Calculated properties

clinopyroxene SrCoGe2O6 | DFT-r2SCAN | net spin moment: 0.30 Bohr magnetons per atom
In2AlSb3(100) slab [No. 59], d_slab = 10.0 Å | WC (remark: doubtful: it includes the strain energy of another functional's geometry) | specific surface energy: 0.43 J/m^2
Mg2Au9Ag [No. 123], Pb_{Mg} defect, substitution level 1/4 | DFT-r2SCAN | a: 4.177 Å | c lattice constant: 12.29 Å | mean distance between the dopant and its 12 nearest neighbours: 3.004 Å | change in cell volume per atom: 3.135 %
rhombohedral Bi2Se3, K_{Bi} defect, substitution level 1/14 | HSE06+D3(BJ) (remark: doubtful: it includes the strain energy of another functional's geometry) | substitution energy: 0.48 eV
RhNi4(101) slab [No. 139], d_slab = 10.0 Å | DFT-PBEsol | net spin moment: 0.65 Bohr magnetons per atom
GaAl5P6 [No. 115] | AM05 | theoretical largest gap near E_F: 1.468 eV | theoretical electronic gap between occupied and empty levels: 1.468 eV
MgIrGe [No. 189], Ga_{Ge} defect (next to 3 Ir and 6 Mg), substitution level 1/9 | DFT-HSE06 (remark: doubtful: it includes the strain energy of another functional's geometry) | substitution energy: 0.15 eV
PdSnSe4, sheet | HSEsol | E_vac − E_VBM: 6.26 eV
orthorhombic CaGeO3 perovskite, K_{Ca} defect, 25% K substitution | DFT-PBEsol (remark: doubtful: the moment doesn't fit the electron count, so bands are partly filled on this k-mesh) | total magnetization of the cell: 0.530 μ_B | maximum atom-resolved spin moment: 0.066 μ_B
Mn8N [Fm-3m] | BEEF-vdW (remark: doubtful: it includes the strain energy of another functional's geometry) | E_form: -0.08 eV per atom
Sc2InN(10-10) slab [No. 194], d_slab = 11.2 Å | DFT-PBEsol | workfunction: 3.26 eV
LaCu2Bi2S2O4 [No. 12], I_{S} defect, substitution level 1/8 | PET-OMAD-S (machine-learned potential) (remark: doubtful: it includes the strain energy of another functional's geometry) | substitution energy: -0.44 eV